Computed values

Calculations on RuCp2 adsorbed on Al-terminated RuAl(100) precovered with 16.1 H per nm² (1.61 nm² cell) with rev-vdW-DF2 (remark: this method missed its lab check on clean surfaces; it binds differently on the clean surface) yield a change in E_ads with respect to the pristine surface (positive = less strongly bound) of -1.15 eV.